Simulation summary

Task: estimate the r2SCAN result for an In atom (with a share of the trapped electrons; neighbours O at 2.14, 2.28, 2.29, 2.37 and 2.50 Å; nearest metal Zn at 2.75 Å; 2.65 Å from the defect) at interstitial H (charge -1; as a hydroxyl; nearest metals Zn at 2.4 Å, Ga at 2.4 Å, Ga at 2.5 Å, In at 2.7 Å and Zn at 2.7 Å) in amorphous InGaZnO4 generated with a cooling rate of 270 K/ps (remark: such values missed their lab check, which had only other elements; a learned potential made the glass; the structure isn't a minimum in HSE06; it may ionize in a larger cell; metals trap two of the electrons, and in HSE06 such forms are almost never as stable as charge +1).
Answer: QCC C_Q for In-115 -289 MHz and quadrupole asymmetry parameter η 0.58

Q: What does transition-state theory on r2SCAN+rVV10 give for the reaction N-H* + WF6 → N-WF5* + HF at a full inhibitor layer of acetic acid (bound by AcOH + NH2* → C2H3O2* + NH3; 4.3 per nm²), less one molecule per cell, on amorphous Si3N4 with 4.3 NH2 and 4.3 NH per nm² (1.16 nm² cell, gas at 10 Pa) (remark: not checked against measurements; its edge-sharing tetrahedra may be unusually reactive; one patch of a glass that a learned potential made; the slab has a lower form; with estimated vibrations)?
A: The Arrhenius activation energy at 400 °C, relative to the adsorbed state is 1.24 eV, the log10 of the prefactor of the reaction from the adsorbed state in s⁻¹ at 400 °C is 13.3, the log10(k/s⁻¹) from the adsorbed state at 400 °C is 3.9, the log10 of the reverse rate constant in s⁻¹ at 400 °C is 2.6, the Arrhenius activation energy for desorption of the gaseous product at 400 °C is 0.61 eV and the log10 of the attempt frequency for desorption of the volatile product in s⁻¹ at 400 °C is 15.3.

Q: What does r2SCAN with HSE06 band edges give for a substitutional C impurity at the Al site in YAl3N4 (space group Cm) (an ordered alloy, on the 2a site with 4 N neighbours at a mean 1.96 Å, in the growth that favours it most, with chemical potentials relative to the elements of 0 eV for C and -2.23 eV for Al) (remark: the host itself is unstable; the chemical potentials are unsure; not checked against measurements)?
A: The formation energy at the VBM for charge state +1 is 0.77 eV, the formation energy at the VBM for charge state 0 is 3.43 eV, the formation energy at the VBM for charge state -1 is 5.96 eV, the formation energy at the VBM for charge state -2 is 9.75 eV and the defect formation enthalpy with the Fermi energy at midgap is 2.63 eV.

Task: estimate the transition-state theory with Eckart tunneling on ωB97M-V//ωB97X-D3(BJ) result for the gas-phase ligand exchange SiH3N(CH3)2 + AlI3 → SiH2IN(CH3)2 + AlHI2 (remark: not checked against measurements; the pair may be trapped as a complex).
Answer: high-pressure-limit log₁₀(reaction efficiency per collision) at 100 °C -10.2, high-pressure-limit log₁₀(reaction efficiency per collision) at 200 °C -9.4, high-pressure-limit log₁₀(reaction efficiency per collision) at 300 °C -8.8 and high-pressure-limit log₁₀(reaction efficiency per collision) at 400 °C -8.4

Task: estimate the r2SCAN+rVV10 result for antipolar orthorhombic (Pbca) Hf0.5Zr0.5O2 with Sn on 18.8% of the cation sites (stress-free, one quasi-random Hf13Zr13Sn6O64 cell) (remark: not checked against measurements).
Answer: energy relative to the polar o-phase (Pca2_1) -10.6 meV per formula unit

Q: What does HSE06-D3(BJ)//r2SCAN+rVV10 give for the reaction [C2H5O]* + Ru(tmm)(CO)3 → [C2H5O]Ru(tmm)(CO)2* + CO (Ru(tmm)(CO)3 = tricarbonyl(trimethylenemethane)ruthenium) at a full inhibitor layer of ethanol (bound by EtOH + OH* → C2H5O* + H2O; 4.1 per nm²) on amorphous TiO2 surface with an OH density of 4.1 nm⁻² (1.46 nm² cell) (remark: not checked against measurements; one patch of a glass that a learned potential made; the separated products may be too high)?
A: The energy of the separated products relative to the separated reactants is 0.71 eV.

Q: What does HSE06+rVV10 on r2SCAN+rVV10 geometries give for single Rh atom on freestanding monolayer h-BN with one B vacancy (remark: the same calculation in r2SCAN+rVV10 missed its lab check)?
A: The −ΔE_ads at the most stable site, relative to the free atom is 8.48 eV, the transition-state energy relative to the isolated atom, for passage through the sheet is -5.79 eV, the energy of the lowest-energy site referenced to the adatom on the pristine sheet is -7.53 eV and the energy of the penetration transition state referenced to the adatom on the pristine sheet is -4.84 eV.

Task: estimate the HSE06 ΔSCF result for an O atom (bonded to 2 Si at 1.65 to 1.75 Å with an angle of 142°; 2.5 Å from the defect's centre; 2.1 Å into the Si from the interface) at a regular Si-Si bond with added H (charge -1; 1.6 Å into the Si from the interface) in a stack of model 2 of the SiO2/Si(001) interface (remark: atoms' shifts narrowly missed their lab check; one small model of the interface; includes this model's interface dipole).
Answer: ΔE_B(O 1s) referenced to the average line position inside the a-SiO2 layer without the defect -2.68 eV

Q: What does harmonic transition-state theory on RPBE//rev-vdW-DF2 give for the reaction Ta(NH3)Cp(CO)* → Ta(NH2)Cp(CO)* + H* on N-terminated ε-TaN(10-11) (remark: the barrier may be far too high, as the path may not begin at the reactant's lowest pose)?
A: The decadic logarithm of the forward rate coefficient in s⁻¹ at 200 °C is 8.9, the decadic logarithm of the forward rate coefficient in s⁻¹ at 300 °C is 9.7, the decadic logarithm of the forward rate coefficient in s⁻¹ at 400 °C is 10.3 and the log10 of the reverse rate constant in s⁻¹ at 300 °C, per site at unit coverages is -7.1.

Q: What does r2SCAN give for an excess fluorine atom in a-WSi2 (in one cell, at the highest saddle of the easiest endless path, with nearby atoms Si 1.76, Si 1.98, W 2.45 Å away) (remark: a learned potential made the glass)?
A: The q_Bader(F) is -0.98 e, the approximate V̄_F per atom is 14.8 Å3 and the displacement of the most displaced host atom (Si) is 0.88 Å.

Q: What does B2GP-PLYP-D3(BJ)//ωB97X-D3(BJ) give for the gas-phase electron-impact dissociative ionization e + Si(SiH3)F3 → Si(SiH3)F2⁺ + F + 2e (remark: not checked against measurements)?
A: The 0 K thermochemical limit for the reaction is 14.20 eV.

Task: estimate the rev-vdW-DF2 result for Si-terminated hexagonal MoSi2(10-11) with adsorbed SiH2OH (remark: the surface itself rearranges; some starts fell apart, so it may be short-lived).
Answer: minimum bond length from adsorbed-species oxygen to surface silicon 1.85 Å, minimum bond length from adsorbed-species silicon to surface molybdenum 2.47 Å, shortest bond from adsorbate Si to surface Si 2.65 Å, minimum bond length from adsorbed-species hydrogen to surface molybdenum 1.92 Å, internal O-H bond length of the adsorbate 0.99 Å and internal O-Si bond length of the adsorbate 1.86 Å

Task: estimate the r2SCAN+rVV10 result for the reaction MoCl5 → MoCl4* + Cl* at a full inhibitor layer of 1,3-diisopropylimidazol-2-ylidene (bound by IiPr → C9H15N2* + ½ H2; 1.3 per nm²) on clean W(110) (1.48 nm² cell) (remark: not checked against measurements; other bonds change too; the inhibitors move aside, over an unknown barrier).
Answer: E(adsorbed products) − E(separated reactants) -6.72 eV

Task: estimate the HSE06 result for Cu on Si's site in 4H-SiC (space group P63mc) (4H polytype, hexagonal (h) Si site, neutral, 3 unpaired electrons) (remark: from a small supercell, whose images affect the defect strongly).
Answer: on-site force constant of Cu along the softest direction 9.8 eV/Å², middle eigenvalue of the on-site force-constant matrix of Cu 10.4 eV/Å² and largest eigenvalue of the on-site force-constant matrix of Cu 10.4 eV/Å²

Task: estimate the HSE06-D3(BJ)//r2SCAN+rVV10 result for the reaction Mo(cht)(CO)3 → Mo(cht)(CO)2* + CO (Mo(cht)(CO)3 = tricarbonyl(cycloheptatriene)molybdenum) at a full inhibitor layer of acetic acid (bound by AcOH + OH* → C2H3O2* + H2O; 3.4 per nm²) on amorphous SiO2 surface with an OH density of 4.1 nm⁻² (1.45 nm² cell) (remark: not checked against measurements; a spectator ligand has slipped on or left its metal; one patch of a glass that a learned potential made; the slab has a lower form).
Answer: E(adsorbed products) − E(separated reactants) 1.52 eV

Task: estimate the binary-encounter-Bethe (BEB) theory on Hartree-Fock orbitals with an ωB97M-V threshold result for gaseous AlCl(NMe2)2 (name: chlorobis(dimethylamido)aluminium) (remark: not checked against measurements).
Answer: Maxwell-averaged electron ionisation rate coefficient ⟨σv⟩ at T_e = 2 eV 5.7e-16 m³/s, Maxwell-averaged electron ionisation rate coefficient ⟨σv⟩ at T_e = 3 eV 4.2e-15 m³/s, Maxwell-averaged electron ionisation rate coefficient ⟨σv⟩ at T_e = 5 eV 2.7e-14 m³/s and Maxwell-averaged electron ionisation rate coefficient ⟨σv⟩ at T_e = 10 eV 1.4e-13 m³/s

Task: estimate the ωB97X-D3(BJ) result for gaseous ReOCl2⁺ (triplet, cation of: dichlorooxorhenium) (remark: a ground state's spin is unsure).
Answer: charge on the Re atom from Hirshfeld population analysis (HPA) 0.89 e, charge on the O atom from Hirshfeld population analysis (HPA) -0.09 e, Hirshfeld charge on each Cl atom 0.10 e, Hirshfeld spin population ρ_spin(Re) 1.74, Hirshfeld spin population ρ_spin(O) -0.08 and integrated spin density on each Cl atom (Hirshfeld partitioning) 0.17

Q: What does r2SCAN+rVV10 give for the reaction Hf-O + HF → Hf-F + H-O of one molecule with one Hf-O bond in a-Hf2Si2O5N2 (at one 2.04 Å bond picked for a low transition state, with the attacked Hf bonded to 2 N and 3 O, and the leaving O to 3 Hf at angles of 100° and 143° to the bond, before the molecule comes) (remark: a learned potential made the glass)?
A: The attacked-Hf Bader charge is 2.50 e and the AIM charge on the departing oxygen atom is -1.29 e.

Q: What does r2SCAN+rVV10 give for HfO2:Al,Ge (Pbcn, cation fractions 12.5% Al and 6.25% Ge, compensating V_O on 3.12% of O sites) (stress-free, one quasi-random Hf26Al4Ge2O62 cell) (remark: not checked against measurements)?
A: The computed VBM–CBM gap (counting any defect levels) is 3.84 eV.

Task: estimate the r2SCAN-D4//ωB97X-D3(BJ) result for the dissociative (e,2e) ionization of gas-phase Ir(PH3) to PH3⁺ and neutral Ir (remark: not checked against measurements; includes a large, rough spin-orbit shift).
Answer: 0 K thermochemical limit for the reaction 11.96 eV

Task: estimate the PBEsol result for Al randomly substituted for Ir in IrAl (space group Pm-3m) (6.1 per 100 lattice sites, or 12% of the Ir sites).
Answer: shortest Ir–Ir distance 2.96 Å, d_min(Ir–Al) 2.51 Å and shortest Al–Al distance 2.60 Å

Task: estimate the LAK on r2SCAN geometries result for a Ga atom (bonded to 5 O; 2.49 Å from the defect) at interstitial H (charge -1; as H on metal; nearest metals Ga at 1.7 Å, Zn at 1.7 Å, Ga at 2.5 Å, Zn at 2.7 Å and Ga at 3.0 Å) in amorphous mixed oxide of indium, gallium and zinc in the atomic proportions 1:2:1 (remark: such values missed their lab check; a learned potential made the glass; usually not the lowest form at this charge; includes a lasting rearrangement of the glass).
Answer: ⁷¹Ga quadrupole coupling constant (C_Q) -15.2 MHz

Task: estimate the r2SCAN-D4//ωB97X-D3(BJ) result for gaseous GeFI3 (name: fluorotriiodogermane) (remark: this method's mean absolute error is over its lab check's limit).
Answer: VIE 9.20 eV

Task: estimate the r2SCAN+rVV10//rev-vdW-DF2 result for CHCHCCH(ads) → CHCCHC(ads) + H(ads) on the Cu(111) surface (remark: the same calculation in rev-vdW-DF2 missed its lab check).
Answer: activation energy from the adsorbed reactant 1.66 eV